Relaxed structures from a DFT study of BCl3 adsorbed on GaN(0001), with three Cl for every four top Ga atoms

They can include metastable forms and reference structures, such as a clean host or a free molecule. Learned potentials proposed many of the starting structures, and made any amorphous part.

A slab (BCl12Ga48H9N48), relaxed in r2SCAN+rVV10 with the first 57 atoms held:
118
Lattice="11.0056 0 0 -5.5028 9.5311 0 0 0 33" pbc="T T F"
H 1.829 0.009 5
H -0.906 1.589 5
H 1.829 3.167 5
H 7.332 3.187 5
H 4.597 4.766 5
H 7.332 6.345 5
H 1.829 6.364 5
H -0.906 7.943 5
H 1.829 9.522 5
N 7.339 0.003 6.02
N 4.586 1.589 5.954
N 10.085 1.589 6.02
N 1.836 3.18 6.02
N 7.339 3.174 6.02
N -0.917 4.766 5.954
N 4.582 4.766 6.02
N -3.667 6.357 6.02
N 1.836 6.351 6.02
N -0.921 7.943 6.02
N 4.586 7.943 5.954
N -3.667 9.528 6.02
Ga 3.708 0.068 6.603
Ga 0.917 1.589 6.639
Ga 6.341 1.589 6.603
Ga 3.708 3.109 6.603
Ga -1.795 3.245 6.603
Ga 0.838 4.766 6.603
Ga 6.42 4.766 6.639
Ga -1.795 6.286 6.603
Ga 3.708 6.422 6.603
Ga 0.917 7.943 6.639
Ga 6.341 7.943 6.603
Ga 3.708 9.463 6.603
N 3.668 0 8.56
N 9.171 0 8.56
N 0.917 1.589 8.56
N 6.42 1.589 8.56
N -1.834 3.177 8.56
N 3.668 3.177 8.56
N 0.917 4.766 8.56
N 6.42 4.766 8.56
N -1.834 6.354 8.56
N 3.668 6.354 8.56
N -4.586 7.943 8.56
N 0.917 7.943 8.56
Ga 1.834 0 9.198
Ga 7.337 0 9.198
Ga -0.917 1.589 9.198
Ga 4.586 1.589 9.198
Ga 1.834 3.177 9.198
Ga 7.337 3.177 9.198
Ga -0.917 4.766 9.198
Ga 4.586 4.766 9.198
Ga -3.668 6.354 9.198
Ga 1.834 6.354 9.198
Ga -0.917 7.943 9.198
Ga 4.586 7.943 9.198
N 1.86 0.022 11.147
N 7.332 0.008 11.145
N 4.6 1.586 11.144
N 10.094 1.555 11.149
N 1.802 3.188 11.148
N 7.365 3.191 11.13
N 4.584 4.735 11.129
N -0.921 4.779 11.144
N 1.844 6.356 11.144
N 7.311 6.371 11.128
N -0.921 7.934 11.145
N 4.576 7.933 11.144
Ga 3.698 0.003 11.817
Ga 0.917 1.588 11.819
Ga 6.438 1.618 11.782
Ga -1.797 3.166 11.776
Ga 3.64 3.151 11.774
Ga 0.901 4.791 11.818
Ga 6.42 4.765 11.754
Ga 3.685 6.325 11.78
Ga -1.869 6.354 11.778
Ga 0.918 7.943 11.778
Ga -4.594 7.981 11.773
Ga 3.655 9.504 11.82
N 6.486 1.676 13.729
N 3.606 3.112 13.702
N -1.745 3.156 13.706
N 6.419 4.765 13.682
N 3.711 6.255 13.726
N -1.943 6.367 13.724
N 0.917 7.943 13.704
N -4.609 8.03 13.701
N 3.75 0.006 13.787
N 0.917 1.587 13.77
N 0.875 4.835 13.787
N 3.63 9.458 13.792
Ga 7.43 3.256 14.341
Ga 4.606 4.647 14.337
Ga 7.222 6.394 14.334
Ga 1.882 0.028 14.409
Ga 7.282 0.008 14.395
Ga 10.09 1.533 14.412
Ga 4.67 1.621 14.443
Ga 1.785 3.203 14.407
Ga -0.985 4.823 14.441
Ga 1.869 6.397 14.393
Ga -0.899 7.894 14.382
Ga 4.573 7.853 14.442
Cl 5.972 6.705 16.25
Cl 6.042 0.312 16.296
Cl 4.949 3.424 16.258
Cl 8.299 4.166 16.262
Cl -0.545 6.651 16.277
Cl 2.741 7.298 16.301
Cl 2.334 0.037 16.535
Cl 9.894 1.131 16.537
Cl 1.526 3.569 16.533
Cl -2.943 6.646 19.272
Cl -0.517 4.865 19.411
B -1.225 6.454 19.47
Cl -0.22 7.851 19.73

A slab (BCl12Ga48H9N48), relaxed in r2SCAN+rVV10 with the first 57 atoms held:
118
Lattice="11.0056 0 0 -5.5028 9.5311 0 0 0 33" pbc="T T F"
H 1.829 0.009 5
H -0.906 1.589 5
H 1.829 3.167 5
H 7.332 3.187 5
H 4.597 4.766 5
H 7.332 6.345 5
H 1.829 6.364 5
H -0.906 7.943 5
H 1.829 9.522 5
N 7.339 0.003 6.02
N 4.586 1.589 5.954
N 10.085 1.589 6.02
N 1.836 3.18 6.02
N 7.339 3.174 6.02
N -0.917 4.766 5.954
N 4.582 4.766 6.02
N -3.667 6.357 6.02
N 1.836 6.351 6.02
N -0.921 7.943 6.02
N 4.586 7.943 5.954
N -3.667 9.528 6.02
Ga 3.708 0.068 6.603
Ga 0.917 1.589 6.639
Ga 6.341 1.589 6.603
Ga 3.708 3.109 6.603
Ga -1.795 3.245 6.603
Ga 0.838 4.766 6.603
Ga 6.42 4.766 6.639
Ga -1.795 6.286 6.603
Ga 3.708 6.422 6.603
Ga 0.917 7.943 6.639
Ga 6.341 7.943 6.603
Ga 3.708 9.463 6.603
N 3.668 0 8.56
N 9.171 0 8.56
N 0.917 1.589 8.56
N 6.42 1.589 8.56
N -1.834 3.177 8.56
N 3.668 3.177 8.56
N 0.917 4.766 8.56
N 6.42 4.766 8.56
N -1.834 6.354 8.56
N 3.668 6.354 8.56
N -4.586 7.943 8.56
N 0.917 7.943 8.56
Ga 1.834 0 9.198
Ga 7.337 0 9.198
Ga -0.917 1.589 9.198
Ga 4.586 1.589 9.198
Ga 1.834 3.177 9.198
Ga 7.337 3.177 9.198
Ga -0.917 4.766 9.198
Ga 4.586 4.766 9.198
Ga -3.668 6.354 9.198
Ga 1.834 6.354 9.198
Ga -0.917 7.943 9.198
Ga 4.586 7.943 9.198
N 1.843 0.002 11.144
N 7.311 0.016 11.129
N 4.575 1.579 11.143
N 10.085 1.581 11.145
N 1.828 3.185 11.145
N 7.364 3.2 11.147
N 4.591 4.733 11.149
N -0.903 4.763 11.144
N 1.863 6.367 11.129
N 7.305 6.365 11.147
N -0.919 7.912 11.128
N 4.582 7.956 11.144
Ga 9.138 0.001 11.778
Ga 0.917 1.589 11.78
Ga 6.412 1.627 11.77
Ga -1.804 3.18 11.819
Ga 3.654 3.151 11.818
Ga 0.935 4.795 11.782
Ga 6.42 4.765 11.818
Ga -1.863 6.328 11.773
Ga 3.706 6.344 11.778
Ga 0.917 7.941 11.752
Ga -4.601 7.968 11.818
Ga -1.818 9.502 11.779
N 9.065 0.014 13.724
N 0.917 1.588 13.707
N 6.395 1.675 13.698
N 0.983 4.853 13.729
N -1.898 6.29 13.701
N 3.758 6.336 13.709
N 0.916 7.94 13.68
N -1.792 9.433 13.724
N 3.628 3.106 13.789
N -1.752 3.182 13.79
N 6.42 4.764 13.769
N -4.627 8.013 13.787
Ga 7.225 0.04 14.324
Ga 1.927 6.432 14.342
Ga -0.897 7.825 14.335
Ga 1.87 0.043 14.395
Ga 4.57 1.502 14.433
Ga 10.109 1.539 14.393
Ga 1.779 3.185 14.394
Ga 7.384 3.205 14.408
Ga 4.587 4.711 14.412
Ga -0.833 4.799 14.443
Ga 7.289 6.38 14.407
Ga 4.521 8.004 14.445
Cl 5.969 0.338 16.234
Cl 10.458 0.284 16.287
Cl 2.749 0.942 16.302
Cl 0.537 3.484 16.295
Cl -0.557 6.595 16.256
Cl 2.784 7.337 16.267
Cl 7.821 3.202 16.535
Cl 4.389 4.297 16.535
Cl 7.03 6.735 16.533
Cl 8.173 0.483 19.265
B 6.442 0.473 19.449
Cl 5.559 1.971 19.476
Cl 0.094 8.489 19.608

A slab (BCl12Ga48H9N48), relaxed in r2SCAN+rVV10 with the first 57 atoms held:
118
Lattice="11.0056 0 0 -5.5028 9.5311 0 0 0 33" pbc="T T F"
H 1.829 0.009 5
H -0.906 1.589 5
H 1.829 3.167 5
H 7.332 3.187 5
H 4.597 4.766 5
H 7.332 6.345 5
H 1.829 6.364 5
H -0.906 7.943 5
H 1.829 9.522 5
N 7.339 0.003 6.02
N 4.586 1.589 5.954
N 10.085 1.589 6.02
N 1.836 3.18 6.02
N 7.339 3.174 6.02
N -0.917 4.766 5.954
N 4.582 4.766 6.02
N -3.667 6.357 6.02
N 1.836 6.351 6.02
N -0.921 7.943 6.02
N 4.586 7.943 5.954
N -3.667 9.528 6.02
Ga 3.708 0.068 6.603
Ga 0.917 1.589 6.639
Ga 6.341 1.589 6.603
Ga 3.708 3.109 6.603
Ga -1.795 3.245 6.603
Ga 0.838 4.766 6.603
Ga 6.42 4.766 6.639
Ga -1.795 6.286 6.603
Ga 3.708 6.422 6.603
Ga 0.917 7.943 6.639
Ga 6.341 7.943 6.603
Ga 3.708 9.463 6.603
N 3.668 0 8.56
N 9.171 0 8.56
N 0.917 1.589 8.56
N 6.42 1.589 8.56
N -1.834 3.177 8.56
N 3.668 3.177 8.56
N 0.917 4.766 8.56
N 6.42 4.766 8.56
N -1.834 6.354 8.56
N 3.668 6.354 8.56
N -4.586 7.943 8.56
N 0.917 7.943 8.56
Ga 1.834 0 9.198
Ga 7.337 0 9.198
Ga -0.917 1.589 9.198
Ga 4.586 1.589 9.198
Ga 1.834 3.177 9.198
Ga 7.337 3.177 9.198
Ga -0.917 4.766 9.198
Ga 4.586 4.766 9.198
Ga -3.668 6.354 9.198
Ga 1.834 6.354 9.198
Ga -0.917 7.943 9.198
Ga 4.586 7.943 9.198
N 1.843 0.001 11.144
N 7.312 0.018 11.129
N 4.576 1.579 11.144
N 10.085 1.58 11.144
N 1.829 3.184 11.144
N 7.363 3.199 11.148
N 4.592 4.732 11.148
N -0.904 4.762 11.143
N 1.862 6.368 11.128
N 7.305 6.366 11.148
N -0.919 7.912 11.129
N 4.582 7.956 11.144
Ga 9.137 0.001 11.781
Ga 0.917 1.588 11.778
Ga 6.411 1.627 11.775
Ga -1.804 3.178 11.817
Ga 3.655 3.151 11.818
Ga 0.935 4.795 11.779
Ga 6.42 4.766 11.818
Ga -1.862 6.327 11.772
Ga 3.706 6.343 11.773
Ga 0.919 7.943 11.752
Ga 6.404 7.968 11.819
Ga -1.818 9.502 11.779
N 9.064 0.014 13.727
N 0.918 1.588 13.705
N 6.393 1.676 13.706
N 0.983 4.853 13.724
N -1.896 6.287 13.701
N 3.758 6.333 13.702
N 0.919 7.944 13.679
N -1.793 9.432 13.725
N 3.63 3.106 13.788
N -1.753 3.179 13.787
N 6.421 4.766 13.769
N 6.377 8.012 13.79
Ga 7.224 0.041 14.338
Ga 1.927 6.433 14.334
Ga -0.895 7.825 14.326
Ga 1.868 0.043 14.393
Ga 4.568 1.501 14.444
Ga 10.109 1.538 14.394
Ga 1.779 3.186 14.391
Ga 7.384 3.206 14.409
Ga 4.588 4.712 14.406
Ga -0.832 4.793 14.44
Ga 7.29 6.381 14.409
Ga 4.517 8.001 14.443
Cl -0.539 6.602 16.245
Cl 5.999 0.342 16.261
Cl 10.464 0.306 16.293
Cl 2.764 0.971 16.291
Cl 0.529 3.492 16.286
Cl 2.811 7.347 16.254
Cl 7.836 3.239 16.534
Cl 4.395 4.312 16.534
Cl 7.056 6.752 16.537
Cl 1.926 5.271 19.238
Cl -1.068 4.964 19.417
B 0.349 5.975 19.45
Cl 0.19 7.692 19.689

A slab (BCl12Ga48H9N48), relaxed in r2SCAN+rVV10 with the first 57 atoms held:
118
Lattice="11.0056 0 0 -5.5028 9.5311 0 0 0 33" pbc="T T F"
H 1.829 0.009 5
H -0.906 1.589 5
H 1.829 3.167 5
H 7.332 3.187 5
H 4.597 4.766 5
H 7.332 6.345 5
H 1.829 6.364 5
H -0.906 7.943 5
H 1.829 9.522 5
N 7.339 0.003 6.02
N 4.586 1.589 5.954
N 10.085 1.589 6.02
N 1.836 3.18 6.02
N 7.339 3.174 6.02
N -0.917 4.766 5.954
N 4.582 4.766 6.02
N -3.667 6.357 6.02
N 1.836 6.351 6.02
N -0.921 7.943 6.02
N 4.586 7.943 5.954
N -3.667 9.528 6.02
Ga 3.708 0.068 6.603
Ga 0.917 1.589 6.639
Ga 6.341 1.589 6.603
Ga 3.708 3.109 6.603
Ga -1.795 3.245 6.603
Ga 0.838 4.766 6.603
Ga 6.42 4.766 6.639
Ga -1.795 6.286 6.603
Ga 3.708 6.422 6.603
Ga 0.917 7.943 6.639
Ga 6.341 7.943 6.603
Ga 3.708 9.463 6.603
N 3.668 0 8.56
N 9.171 0 8.56
N 0.917 1.589 8.56
N 6.42 1.589 8.56
N -1.834 3.177 8.56
N 3.668 3.177 8.56
N 0.917 4.766 8.56
N 6.42 4.766 8.56
N -1.834 6.354 8.56
N 3.668 6.354 8.56
N -4.586 7.943 8.56
N 0.917 7.943 8.56
Ga 1.834 0 9.198
Ga 7.337 0 9.198
Ga -0.917 1.589 9.198
Ga 4.586 1.589 9.198
Ga 1.834 3.177 9.198
Ga 7.337 3.177 9.198
Ga -0.917 4.766 9.198
Ga 4.586 4.766 9.198
Ga -3.668 6.354 9.198
Ga 1.834 6.354 9.198
Ga -0.917 7.943 9.198
Ga 4.586 7.943 9.198
N -0.912 1.622 11.148
N 4.599 1.592 11.144
N 1.861 3.155 11.147
N 7.331 3.17 11.145
N -0.927 4.775 11.143
N 4.582 4.775 11.144
N 1.808 6.338 11.128
N -3.659 6.353 11.145
N 4.582 7.929 11.144
N -0.92 7.974 11.129
N -3.701 9.519 11.147
N 1.862 9.518 11.129
Ga 3.64 0.027 11.774
Ga 9.208 0.011 11.774
Ga 0.916 1.588 11.816
Ga 6.438 1.559 11.781
Ga -1.849 3.204 11.819
Ga 3.7 3.176 11.816
Ga 0.908 4.728 11.771
Ga 6.42 4.766 11.78
Ga -1.817 6.384 11.781
Ga 3.634 6.354 11.78
Ga 0.916 7.943 11.753
Ga 6.403 7.917 11.819
N 9.259 0.021 13.703
N 3.605 0.066 13.704
N 6.485 1.502 13.727
N 0.893 4.679 13.698
N 6.419 4.766 13.707
N 3.561 6.341 13.725
N -1.791 6.453 13.727
N 0.916 7.943 13.681
N 0.916 1.587 13.765
N 3.752 3.174 13.787
N -1.873 3.251 13.79
N 6.376 7.872 13.79
Ga 1.721 6.314 14.333
Ga -0.896 8.061 14.337
Ga 1.926 9.453 14.337
Ga -0.916 1.643 14.407
Ga 4.67 1.558 14.443
Ga 1.881 3.148 14.398
Ga 7.282 3.169 14.394
Ga 4.605 4.817 14.394
Ga -0.93 4.854 14.442
Ga -3.633 6.312 14.393
Ga 4.517 7.885 14.443
Ga -3.718 9.505 14.409
Cl 6.046 2.854 16.295
Cl -2.757 5.413 16.3
Cl 0.493 6 16.251
Cl 4.933 6.033 16.302
Cl 2.805 8.541 16.258
Cl -0.551 9.274 16.259
Cl -1.107 2.045 16.532
Cl 2.327 3.106 16.523
Cl -3.977 9.139 16.535
Cl -0.85 4.489 19.267
B 0.772 3.922 19.56
Cl 2.089 5.061 19.595
Cl 1.063 2.233 19.841
